DFT results

DFT-r2SCAN gives an O atom (of a hydroxyl; neighbours Zn at 1.91 Å (which has 3 O), Ga at 1.95 Å (4 O); H at 0.972 Å; 0.97 Å from the defect) at interstitial H (charge +1; as a hydroxyl; nearest metals Zn at 2.4 Å, Ga at 2.5 Å, Zn at 2.7 Å, Zn at 3.3 Å and Zn at 3.3 Å) in low-density amorphous structure of InGaZnO$_{4}$ at 4.75 grams per cubic centimetre (remark: such values missed their lab check; a learned potential made the glass; includes a lasting rearrangement of the glass) a quadrupole coupling C_Q of ¹⁷O of 7.00 MHz and a field-gradient asymmetry η of 0.76.
LAK on r2SCAN geometries gives an O atom (bonded to 3 In; 2.58 Å from the defect) at interstitial H (charge -1; as H on metal; nearest metals Zn at 1.9 Å, In at 1.9 Å, In at 2.1 Å, In at 3.2 Å and In at 3.3 Å) in amorphous indium gallium zinc oxide with an atomic ratio of In:Ga:Zn = 2:2:1 (remark: such values missed their lab check; a learned potential made the glass; usually not the lowest form at this charge) a quadrupole coupling C_Q of ¹⁷O of 2.54 MHz.
LAK on r2SCAN geometries gives an O atom (bonded to 1 Ga and 2 Zn; 2.47 Å from the defect) at an O vacancy holding two H (charge 0; as two H on metals; the missing O was bonded to 1 In, 1 Ga and 2 Zn; nearest metals Ga at 1.8 Å, Zn at 1.8 Å, Zn at 2.5 Å, In at 2.9 Å and Zn at 3.5 Å) in amorphous indium gallium zinc oxide with an atomic ratio of In:Ga:Zn = 1:3:6 (remark: such values missed their lab check; a learned potential made the glass; includes a lasting rearrangement of the glass) a quadrupole coupling C_Q of ¹⁷O of 5.19 MHz.
HSE06 on r2SCAN geometries predicts that an O atom (bonded to 1 Ga and 3 Zn; 3.35 Å from the defect) at an O vacancy holding one H (charge +1; as H on metal; the missing O was bonded to 4 Zn; nearest metals Zn at 1.7 Å, Zn at 2.1 Å, Zn at 2.7 Å, Zn at 2.7 Å and Ga at 3.2 Å) in amorphous gallium zinc oxide with an atomic Ga:Zn ratio of 1:5 (remark: such values missed their lab check; a learned potential made the glass) has a quadrupole coupling C_Q of ¹⁷O of -2.39 MHz.